Simulation summary

rutile (TiO₂), +0.5% isotropic strain within the (001) plane | AM05 | energy relative to the unstrained cell 0.435 meV/atom | mean in-plane stress, positive in tension 1.750 GPa
α-Al₂O₃, -3.6% isotropic strain within the (0001) plane | MACE-MPA-0 (machine-learned potential) | energy relative to the unstrained cell 42.00 meV/atom | mean in-plane stress, positive in tension -22.72 GPa
sinoite (Si₂N₂O), uniaxial [100] strain of +2%, laterally clamped | GGA-PBE | energy relative to the unstrained cell 4.553 meV/atom | uniaxial stress, positive in tension 6.297 GPa
ScYAl2O6 [P-3m1], +1.6% biaxial strain in the (11-20) plane, other dimensions held | SevenNet-l3i5 (machine-learned potential) | energy relative to the unstrained cell 7.155 meV/atom | mean in-plane stress, positive in tension 6.136 GPa